DFT results

Q: What does HSE06 on r2SCAN geometries give for an In atom (neighbours O at 2.08, 2.19, 2.20, 2.24 and 2.29 Å; H at 1.90 Å; nearest metal In at 3.18 Å; 1.9 Å from the defect) at interstitial H (charge -1; as H on metal; nearest metals In at 1.9 Å, In at 2.0 Å, In at 2.9 Å, In at 3.3 Å and In at 3.4 Å) in In<sub>2</sub>O<sub>3</sub> in the amorphous phase (remark: such values missed their lab check, which had only other elements; a learned potential made the glass; the structure isn't a minimum in HSE06; usually not the lowest form at this charge)?
A: The C_Q(¹¹⁵In) is -230 MHz and the quadrupole asymmetry parameter η is 0.56.

Q: What does ωB97X-D3(BJ) give for the product complex of the gas-phase abstraction RhH(CO)4 + O → Rh(CO)4 + OH (triplet)?
A: The r(Rh–H) of the scissile bond is 2.55 angstrom, the rhodium-hydrogen bond order from Mayer analysis for the bond that the reaction breaks is 0.02, the O–H distance (bond formed in the reaction) is 0.97 angstrom and the Mayer bond order of the O–H bond formed in the reaction is 0.98.